At the PBE+D3(BJ) level, a neutral Se interstitial (Se$_{\mathrm{i}}$) in ordered AlSe$_{0.25}$S$_{0.75}$ [P3m1, no. 156] (periodic cell with 32 atoms) shows a max. displacement of host atoms of 0.889 Å.

At the PBEsol level, neutral H at an interstitial site (H$_{\mathrm{i}}$) in wurtzite zinc(II) selenide (periodic cell with 36 atoms) shows a max. displacement of host atoms of 0.190 Å.

At the PBEsol level, a neutral H interstitial in HfZr3O8 [I-42m] (24-atom cell) shows a max. displacement of host atoms of 0.523 Å.

At the r2SCAN level, a neutral C-on-Si antisite (C$_{\mathrm{Si}}$) in Zr$_2$CSi [Pmc2$_1$, no. 26] (periodic cell with 32 atoms) shows a max. displacement of host atoms of 0.273 Å.

At the r2SCAN level, a neutral O interstitial (O$_{\mathrm{i}}$) in Cr$_3$LiO$_8$ [Pnnm, no. 58] (periodic cell with 48 atoms) (remark: not the ground state) shows a max. displacement of host atoms of 0.364 Å.

At the LDA level, a neutral Si interstitial (Si$_{\mathrm{i}}$) in ordered Sn$_{0.5}$Ge$_{1.5}$SiN$_4$ [Pm, no. 6] (periodic cell with 28 atoms) shows a max. displacement of host atoms of 0.950 Å.

At the PBEsol level, a neutral Si-site vacancy (V$_{\mathrm{Si}}$) (site 6 of 6) in Si$_2$CGe [Cm, no. 8] (periodic cell with 24 atoms) shows a max. displacement of host atoms of 0.554 Å.

At the PBE level, a neutral Te-site vacancy (V$_{\mathrm{Te}}$) in tellurium dioxide (TeO$_2$) [P4$_3$2$_1$2, no. 96] (periodic cell with 24 atoms) (remark: doubtful) shows a max. displacement of host atoms of 1.127 Å.

According to r2SCAN, a neutral Si interstitial in beta-Si3N4 [P63/m] (28-atom cell) has a max. displacement of host atoms of 0.268 Å.

At the PBE level, a neutral B interstitial in ScTaC2 [R-3m] (28-atom cell) shows a max. displacement of host atoms of 0.418 Å.

According to PBEsol, a neutral H interstitial in W4Ge3Si5 [Cm] (36-atom cell) has a max. displacement of host atoms of 0.195 Å.

At the LDA level, neutral N at an interstitial site (N$_{\mathrm{i}}$) in GaMg$_2$Li [Fm-3m, no. 225] (periodic cell with 32 atoms) shows a max. displacement of host atoms of 0.336 Å.

At the PBE level, a neutral S interstitial (S$_{\mathrm{i}}$) in 6H-zinc sulphide [P6$_3$mc, no. 186] (periodic cell with 36 atoms) shows a max. displacement of host atoms of 0.988 Å.

At the PBEsol level, neutral Cu at an interstitial site (Cu$_{\mathrm{i}}$) in Ge$_2$BiSb$_3$Te$_8$ [P1, no. 1] (periodic cell with 28 atoms) shows a max. displacement of host atoms of 0.500 Å.

According to r2SCAN, a neutral H interstitial in CaN2 [I4/mmm] (24-atom cell) has a max. displacement of host atoms of 0.158 Å.

At the PBE+D3(BJ) level, neutral O at an interstitial site (O$_{\mathrm{i}}$) in selenium (Se) [P3$_1$21, no. 152] (periodic cell with 27 atoms) shows a max. displacement of host atoms of 0.417 Å.

At the PBEsol level, neutral H at an interstitial site (H$_{\mathrm{i}}$) in In$_6$PAs$_5$ [P3m1, no. 156] (periodic cell with 36 atoms) shows a max. displacement of host atoms of 0.475 Å.

At the PBE level, neutral Li at an interstitial site (Li$_{\mathrm{i}}$) in quicklime (CaO) [I4/mmm, no. 139] (+3% biaxial strain in the (001) plane, 32-atom supercell) shows a max. displacement of host atoms of 0.255 Å.

According to PBE, neutral H at an interstitial site (H$_{\mathrm{i}}$) in WC-type molybdenum monocarbide (periodic cell with 36 atoms) has a max. displacement of host atoms of 0.051 Å.

According to r2SCAN, a neutral O interstitial (O$_{\mathrm{i}}$) in ordered Hf$_{0.5}$Ti$_{0.5}$O$_2$ [Pmc2$_1$, no. 26] (periodic cell with 24 atoms) has a max. displacement of host atoms of 0.774 Å.

According to r2SCAN, neutral O at an interstitial site (O$_{\mathrm{i}}$) in magnesium cyanamide (MgCN$_2$) [R-3m, no. 166] (periodic cell with 32 atoms) has a max. displacement of host atoms of 1.121 Å.

According to PBEsol, a neutral O interstitial (O$_{\mathrm{i}}$) in InZnScO$_4$ [R3m, no. 160] (+3% biaxial strain in the (0001) plane, 28-atom supercell) has a max. displacement of host atoms of 0.807 Å.

According to r2SCAN, a neutral S interstitial (S$_{\mathrm{i}}$) in ordered PbS$_{0.6}$Se$_{0.4}$ [C2/m, no. 12] (periodic cell with 30 atoms) has a max. displacement of host atoms of 1.007 Å.

According to PBEsol, a neutral Zn interstitial (Zn$_{\mathrm{i}}$) in ordered Cd$_{0.4}$Zn$_{0.6}$S [Cm, no. 8] (periodic cell with 30 atoms) has a max. displacement of host atoms of 0.125 Å.